According to SevenNet-l3i5 (machine-learned potential), Pb$_{2}$SnO$_{6}$ in C2/m has a shear sound speed (polycrystalline) of 1.957 km s⁻¹ and a Debye characteristic temperature from elastic data of 267.7 K. At the DFT (PBEsol) level, aluminium thiophosphate in I-4 shows a harmonic average of the effective mass of holes over crystal directions of 0.884 mₑ, an arithmetic mean of the Voigt and Reuss shear moduli of 16.34 GPa, an E$_{Hill}$ of 40.04 GPa, an elastic tensor component C$_{11}$ of 45.74 GPa and an elastic tensor component C$_{12}$ of 1.02 GPa. At the r2SCAN+D3(BJ) level, CoAsO$_{4}$ in C2/m (at 6 gigapascals) shows a unit-cell parameter a of 9.617 Å, a lattice parameter b of 2.805 Å, a lattice parameter c of 4.808 Å, a density of 5.817 g/cc, a mean nearest-neighbor separation of 1.840 Å and a distance from cobalt to the closest atom in its first coordination shell of 1.883 Å. At the HISS level, Lu$_{2}$TeSeH$_{2}$ in P-6m2 shows a calculated E$_{g}$ (direct) of 2.544 eV. According to r2SCAN-L, Al$_{3}$GaPAs$_{3}$ in Pmm2 has a calculated energy gap of 1.6 eV. At the PET-MAD-S 1.6 (machine-learned potential) level, AuLi in Pmma (remark: doubtful) shows an atomic volume of 15 Å3/atom. According to DFT (r2SCAN), Ga$_{2}$AgCuBr$_{8}$ in C2 (at 3 gigapascals) has a relative volume change of -16.11 %. At the DD-r2SCANH level, BeSr$_{3}$N$_{2}$O in P4/mmm shows a calculated E$_{g}$ (direct) of 2.724 eV. According to DFT (PBEsol), Cd$_{7}$Se$_{5}$Te$_{2}$ in R-3m (remark: without LO-TO splitting) has a highest optical phonon frequency at Γ of 160 cm^-1. According to PET-OMat-S (machine-learned potential), Ca$_{2}$AgBr$_{5}$ in C2/c has an atomic volume of 29 Å3/atom. At the hybrid DFT (HSE06) level, GdKTe$_{2}$ in R-3m shows a calculated energy gap of 1.7 eV. According to r2SCAN+D3(BJ)-ATM, discandium carbide in P-3m1 has an atomic volume of 18 Å3/atom. At the DFT (PBEsol) level, Tl$_{2}$CaBr$_{4}$ in C2/m shows an atomic volume of 33 Å3/atom. According to DFT-LDA, Sc$_{2}$MgGeO$_{6}$ in P-3m1 ((0001) in-plane biaxial strain of +0.8%) has an atomic volume of 11 Å3/atom. According to DFT (PBEsol), Hg$_{2}$Zn$_{3}$MgO$_{6}$ in Pm (remark: doubtful) has a harmonic average of the effective mass of holes over crystal directions of 1.092 mₑ. At the AM05+SOC level, Al$_{2}$PtRu in P4/mmm shows a formation energy of -0.9 eV per atom. At the PET-OMAD-S (machine-learned potential) level, Ni$_{6}$VTa in Cmmm (uniaxial strain ∥ [100]: +3%, transverse dimensions constant) (remark: without LO-TO splitting) shows a highest optical phonon frequency at Γ of 266 cm^-1. At the MACE-MPA-0 (machine-learned potential) level, A15 AuTa$_{3}$ in Pm-3n shows a wavenumber of the lowest-lying optical phonon at the Brillouin zone centre (negative if imaginary) of 52.91 cm^-1. According to PET-OMat-S (machine-learned potential), Ba$_{2}$Se$_{3}$ in I4$_{1}$md has an atomic volume of 33 Å3/atom. According to DFT (r2SCAN), Al$_{3}$Sb$_{2}$As in Cm has a formation energy of -0.4 eV per atom. According to MACE-MPA-0 (machine-learned potential), CuNiZr$_{4}$ in Cmmm has an atomic volume of 19 Å3/atom. At the DFT (r2SCAN) level, HfBa$_{2}$S$_{2}$Te$_{2}$ in I4/mmm shows an atomic volume of 31 Å3/atom. At the PBEsol+D3(BJ)-ATM level, CdMg3S3Se in Pmm2 (remark: without LO-TO splitting) shows a highest optical phonon frequency at Γ of 385 cm^-1. At the HISS level, GaAlFe$_{6}$Ge$_{4}$ in Immm shows a calculated energy gap of 0.0 eV.